Computed values

Calculations on a free-standing (111) film of 5 cation layers cut from polar orthorhombic (Pca21) Hf0.5Zr0.5O2 (polar axis c, Hf and Zr in alternate planes, with 5 H2O taken up on each face per 45 Å² cell) with r²SCAN+rVV10 (remark: not checked against measurements) yield an average net Bader charge of 1-fold cation-coordinated H₂O at the positive polar surface of -0.02 e.

Calculations on a free-standing (112) film of 6 cation layers cut from anatase (I41/amd) TiO2 (with 3 H2O taken up on each face per 29 Å² cell) with r²SCAN+rVV10 (remark: not checked against measurements) yield a net Bader charge averaged over surface H₂O units each bonded to 1 metal ion of 0.01 e.

Calculations on a free-standing (111) film of 5 cation layers cut from rhombohedral (R3) HfO2 (indexed on a 5.1 × 5.1 × 5.1 Å cell, with 4 H2O taken up on each face per 44 Å² cell, faces named by its polarization as cut) with r²SCAN+rVV10 (remark: not checked against measurements; the film left that phase as it relaxed, and what it became depends on the search) yield a Bader charge averaged over H₂O species bonded to 1 cation at the surface with negative bound charge of 0.01 e.